Computed values

formula & space group & system & method & remark & result \\
\hline
loss of one O atom from adsorbed OBO to the Ir(111) surface, leaving BO* and O* & - & - & optB88-vdW//rev-vdW-DF2 & the same calculation in rev-vdW-DF2 missed its lab check & E_TS − E_IS, with the adsorbed reactant as initial state 1.59 eV \\
NiAs-type scandium monotelluride & - & at the r2SCAN equilibrium geometry & r2SCAN + spin-orbit coupling + Boltzmann transport with a constant mean free path & not checked against measurements; without dispersion, so weakly bound layers or chains may lie too far apart & transverse orbital magnetoresistance ratio averaged over three axes for field times mean free path of 100 T nm 1.5 %; transverse orbital magnetoresistance ratio averaged over three axes for field times mean free path of 1000 T nm 35 %; longitudinal orbital magnetoresistance Δρ/ρ at Bℓ = 100 T nm, averaged over three axes 0.30 %; longitudinal orbital magnetoresistance Δρ/ρ at Bℓ = 1000 T nm, averaged over three axes 7.7 % \\
reaction Al(CH3CH(CH2)CH3)2(CH2CHCH2)* → Al(CH3CH(CH2)CH3)(CH2CHCH2)* + CH3CH(CH2)CH3* on Al/Ni-terminated NiAl(110) & - & - & optB88-vdW//rev-vdW-DF2 & this method puts whole depositions too far uphill & reaction energy with each species adsorbed separately -0.09 eV \\
OSG network (SiCOH) of composition Si₂₇C₁₈O₄₅H₅₄ with 1.5 silicon atoms per CH3 group & - & reaction Si-O + NH3 → Si-NH2 + H-O of one molecule with one Si-O bond, one bond selected for low E_TS, r = 1.63 Å, CN(attacked Si) = 4 O, CN(leaving O) = 2 Si, θ(Si–O–Si) = 126° & rev-vdW-DF2 on r2SCAN+rVV10 geometries & barely checked against measurements; the glass is a bond-switching model; probably about 0.2 eV too low, to judge by coupled cluster on molecules & energy of the transition state with respect to the separated reactants (free molecule and glass) 0.90 eV; activation barrier ΔE‡ referenced to the molecule's most stable precursor state at the bond 1.27 eV \\
loss of one N atom from adsorbed CH₂N to the Mo(111) surface, leaving CH₂* and N* & - & - & r2SCAN+rVV10//rev-vdW-DF2 & not checked against measurements & reaction energy with each species adsorbed separately -0.54 eV \\
amorphous In-Ga-Zn oxide (In:Ga:Zn = 2:1:3) & - & Zn atom (bonded to 4 O at 1.96 to 2.05 Å) (the higher in coupling of 2 such), defect-free, quenched sample 2 & r2SCAN with semicore states & such values missed their lab check; a learned potential made the glass & C_Q (e²qQ/h) of ⁶⁷Zn 13.2 MHz \\
initially bare Si0.5Ge0.5(100), with buckled dimers (p(2×2)), after adsorbing 16.3 F per nm² & - & reaction 1/2 F2(g) → F(surface), 1.23 nm² cell & (RPA+rSE)@PBEsol//r2SCAN+rVV10 & r2SCAN+rVV10 missed its lab check on metals; a rebuilt layer, which a real surface needn't reach; one random arrangement of the alloy & coverage-averaged reaction energy, 0 → this coverage -4.29 eV \\
CH₃N(CH)CH₂/RuAl(100) (Al-terminated) & - & - & rev-vdW-DF2 & - & sum of net atomic Bader charges over the adsorbate -2.06 e; work function change upon adsorption at one adsorbate per 1.07 nm² -0.06 eV; highest adsorbate normal-mode frequency (harmonic approximation) 3010 cm⁻¹ \\
W_In-H complex near the a-HfO₂/a-In₃GaZn₂O₈ interface & - & within non-crystalline In₃GaZn₂O₈, 3.0 Å from interface no. 1 & r2SCAN & one site in one model; shallow levels aren't counted; the passivant doesn't stay bonded at the defect & thermodynamically stable charge state for all Fermi levels in the gap of amorphous In₃GaZn₂O₈ 4 e \\
gaseous TiI4 & - & 10 Pa partial pressure, N₂ buffer gas at 100 Pa & unimolecular rate theory on ωB97M-V//PBE0-D3(BJ) & this method missed its lab check on main-group rates; unsure, as CCSD(T) disagrees & log10 of the upper limit to the total single-step unimolecular decomposition rate in s⁻¹ at 100 °C -10.7; log10 of the upper limit to the total single-step unimolecular decomposition rate in s⁻¹ at 200 °C -5.8; log10 of the upper limit to the total single-step unimolecular decomposition rate in s⁻¹ at 300 °C -2.7; log10 of the upper limit to the total single-step unimolecular decomposition rate in s⁻¹ at 400 °C -0.6; temperature at which the maximum estimate of the total one-step unimolecular dissociation rate reaches 0.01 s⁻¹ 330 °C \\
clean Ru(0001) & - & reaction Ru(EtCp)2 → C14H17Ru* + H* (by C-H scission; Ru(EtCp)2 = bis(ethylcyclopentadienyl)ruthenium) at a full inhibitor layer of trichloro(propyl)silane (bound by Si(nPr)Cl3 → SiC3H7Cl* + 2 Cl*; 1.3 per nm²), supercell area 1.57 nm², p_gas = 10 Pa & transition-state theory on rev-vdW-DF2//r2SCAN+rVV10 & not checked against measurements; from a constrained structure, not a true saddle; the inhibitors move aside, over an unknown barrier; with estimated vibrations & activation energy for reaction out of the adsorbed state from the Arrhenius equation at 250 °C 0.64 eV; log10 k_fwd (k_fwd in s⁻¹, adsorbed reactant) at 250 °C 6.9; log10 of the back-reaction rate constant in s⁻¹ at 250 °C -0.7; log10 γ (γ = reaction probability per collision) at 250 °C 0.0 \\
gas-phase dissociative electron attachment e⁻ + Ir(acac)(CO)2 → Ir(acac)(CO)⁻ + CO & - & acac: acetylacetonato & PBE0-D3(BJ)//ωB97X-D3(BJ) & not checked against measurements & minimum energy thermochemically required for the reaction at 0 K 1.54 eV \\
F on O's site in amorphous In2O3 & - & at an O site originally bonded to In at 2.05 Å, In at 2.11 Å, In at 2.20 Å, In at 2.23 Å, Fermi level at the conduction band minimum, against ½F2 and ½O2 & r2SCAN & a learned potential made the glass; not checked against measurements; one site in one model & formation energy at charge +1 -1.59 eV \\
β-Ga2O3 & C2/m & Zn on Ga's site, charge +1, spin 1, on the Ga site with 4 O at a mean 1.84 Å, about Cs symmetry, nucleus: Ga with 6 O at 1.92 to 2.06 Å, 2.04 Å from the atom with the most spin, mean of 2 alike & PBEsol on HSE06 geometries & - & Voronoi spin population of the atom -0.004 electrons \\
gaseous SnOCl2 & - & name: dichlorooxotin & ωB97X-D3(BJ) & - & q_Hirshfeld(Sn) 0.72 e; q_Hirshfeld(O) -0.45 e; Hirshfeld net atomic charge on each chlorine -0.13 e \\
amorphous gallium zinc oxide with an atomic Ga:Zn ratio of 2:1 & - & O atom (bonded to 2 Ga and 1 Zn; 3.68 Å from the defect) at an O vacancy (charge +2; the missing O was bonded to 3 Ga; nearest metals Ga at 2.2 Å, Ga at 2.2 Å, Ga at 2.8 Å, Ga at 3.3 Å and Zn at 3.4 Å) & r2SCAN & not checked against measurements; a learned potential made the glass; includes a lasting rearrangement of the glass; without the cell's charged background, about 0.2 eV higher per unit of positive charge; with the core hole its sign may differ & initial-state ΔBE(O 1s) vs. the O mean in the defect-free film 0.12 eV; defect-induced initial-state shift in the O 1s binding energy of the same atom 0.01 eV \\
amorphous Si3N4 with 4.3 NH2 and 4.3 NH per nm² & - & reaction [C8H17O3P]H* + RuO4 → [C8H17O3P]ORuO2(OH)* at a full inhibitor layer of octylphosphonic acid (bound by OctPO3H2 + NH2* → PC8H18O3* + NH3; 4.3 per nm²), less one molecule per cell,, 1.16 nm² cell & r2SCAN+rVV10 & not checked against measurements; its edge-sharing tetrahedra may be unusually reactive; one patch of a glass that a learned potential made; the reference layer relaxed to a lower form; the slab has a lower form & ΔE_rxn (separated reactants → adsorbed products) -1.30 eV \\
gaseous 1,3-dimethylimidazol-2-ylidene (IMe) & - & N atom (bonded to 3 C; one of 2 alike), isolated, in vacuum & r2SCAN ΔSCF on r2SCAN+rVV10 geometries & - & N 1s binding energy (referenced to the vacuum level, calibrated to one measured line) 405.80 eV; N 1s CLS relative to N coordinated to 3 H in an isolated NH₃ molecule 0.28 eV; N 1s BE shift, initial-state part (reference: N bonded to 3 H in gas-phase NH₃) 1.87 eV; screening term in ΔE_B(N 1s) relative to N bound to 3 H in NH₃(g) -1.59 eV \\
the transition state of the gas-phase abstraction Ir(EtCp)(chd) + H → Ir(cyclo[CH2CHCHCHCHCH])(EtCp) + H2 & - & doublet path; chd: 1,3-cyclohexadiene & ωB97X-D3(BJ) & - & d(C–H) of the breaking bond 1.30 angstrom; bond order (Mayer) of the C–H bond undergoing cleavage 0.52; r_H–H (bond being formed) 0.98 angstrom; H-H Mayer bond order (forming bond) 0.45 \\
the reaction HCl* → Cl* + H* on Si-terminated CoSi2(111) & - & - & harmonic transition-state theory on rev-vdW-DF2 & this method missed its lab check on barriers & log10 of the forward rate constant in s⁻¹ at 200 °C 10.7; log10 of the forward rate constant in s⁻¹ at 300 °C 10.9; log10 of the forward rate constant in s⁻¹ at 400 °C 11.1; log10 of the reverse rate constant in s⁻¹ at 300 °C, per site at unit coverages 3.0; log10 of the fraction of gas-phase collisions with the surface that lead to reaction at 300 °C -1.3 \\
the aqueous oxidation of the Ge-Ge bond of GeH(GeH3)(OH)-GeH3 (a cluster model of germanium) by peracetic acid & - & 3 further explicit waters, etchant at 1 mol/L, multistep oxidation & ωB97M-V/SMD//B3LYP-D4 & this method missed its lab check; probably too high, as this functional overestimates saddles with a long O-O bond; ωB97M-V's barriers for Ge and SiGe are far above those from measured etch rates & gas-phase electronic contribution to ΔG‡ at 25 °C 61.2 kJ/mol; solvation contribution to the Gibbs free energy of activation (implicit solvent, 25 °C) -11.0 kJ/mol; ZPE part of the Gibbs barrier (25 °C) 2.6 kJ/mol; thermal enthalpy contribution to ΔG‡ at 25 °C 2.7 kJ/mol; −TΔ‡S (25 °C) 50.8 kJ/mol \\
OH-terminated α-Al₂O₃(0001) with a bridging-OH coverage of 15.3 per nm² & - & reaction O-AlMe(OiPr)* → O-AlMe(OH)* + MeCH=CH2 (alkene elimination; following O-H* + AlMe2(OiPr) → O-AlMe(OiPr)* + CH4; the grafted Al is bonded to one O and one OH of the surface), periodic surface cell, 1.37 nm² & r2SCAN+rVV10 & not checked against measurements & E_a 2.08 eV; energy barrier of the reverse surface reaction, from adsorbed products 1.62 eV \\
gaseous BCl2(OMe) & - & name: dichloro(methoxy)borane & ωB97M-V//ωB97X-D3(BJ) & the ion is at best metastable & weight of B-centered 2p orbitals in the relaxed anion's excess-electron orbital 46 %; weight of Cl-centered 3p orbitals in the relaxed anion's excess-electron orbital 20 %; weight of B-centered 2s orbitals in the relaxed anion's excess-electron orbital 19 %; added-electron orbital character not attributable to occupied free-atom shells (geometry-optimized anion) 10 %; root-mean-square (RMS) radius of the orbital occupied by the extra electron in the geometry-optimized anion 1.8 angstrom \\
slab model of the tetragonal Hf₀.₅Zr₀.₅O₂ (101) surface (P42/nmc, free-standing, 6 cation layers) & - & indexed on a 3.6 × 3.6 × 5.2 Å cell, Hf and Zr in alternate planes, bare, doped with 1 Ge for Hf per 45 Å² cell, dopants in the second cation layer & LDA on r2SCAN+rVV10 geometries & the same calculation in r2SCAN+rVV10 missed its lab check & segregation energy from the film's middle (negative if favorable) 0.069 eV per Ge \\